DFT results

Calculations on Sn₂MnO₄ in Fmmm, #69 with PBEsol yield a magnetic moment of 0.0 Bohr magnetons per atom.
Calculations on Hf₃NbN₄ in P4/mmm, #123 with revPBE yield an electronic density of states near the Fermi level (within about 0.2 eV) of 0.345 states/eV per atom.
With PBEsol, we obtain for InGaAlSb₃ in Imm2, #44 a formation energy per atom of -0.1 eV per atom.
With SevenNet-0 (machine-learned potential), we obtain for Cd₃InAlO₆ in R3m, #160 a volume of 15 A^3/atom.
With r2SCAN+rVV10, we obtain for InAlBN₃ in P3m1, #156 (remark: doubtful: the cell is unstable against strain in DFT) an elastic stiffness c11 of -35.50 GPa, an elastic stiffness c12 of 454.0 GPa, an elastic stiffness c13 of 110.6 GPa, an elastic stiffness c33 of 541.9 GPa and an elastic stiffness c44 of 57.14 GPa.
Calculations on a 2D slab of Sb₂Se₃ with PBEsol yield a calculated minimum vertical band gap of 0.835 eV.
With PBEsol, we obtain for layered perovskite Sr₂MoO₄ in I4/mmm, #139 (biaxial ε_∥ = -3%, (001) plane) an electronic density of states near the Fermi level (within about 0.2 eV) of 0.247 states/eV per atom, a strain-induced change in total energy of 31.13 meV/atom and an average in-plane normal stress (+ tensile, − compressive) of -12.68 GPa.
With SCAN, we obtain for GaP in P-6m2 a calculated E_g of 0.0 eV. As measured, GaP (phase not stated) has a band gap of 2.3 eV (indirect, approximate).
With PET-OMat-S (machine-learned potential), we obtain for Fe2Co2Au3 in I4mm a volume of 14 A^3/atom.
Calculations on Ti₃W₂Al₁₁ in P4mm, #99 (-2.4% strain along [110], no Poisson relaxation) with EAM (force field) yield a strain-induced change in total energy of 4.799 meV/atom and a stress along the uniaxial loading direction (positive for tension) of -4.125 GPa.
Calculations on RuTaNbO6 in C2/m with PBEsol yield a volume of 11 A^3/atom.
Calculations on ordered CdTe₀.₇₅Se₀.₂₅ in P4̄3m, #215 (biaxial ε_∥ = +3%, (111) plane) with HSE06@PBE yield a calculated minimum vertical band gap of 1.113 eV.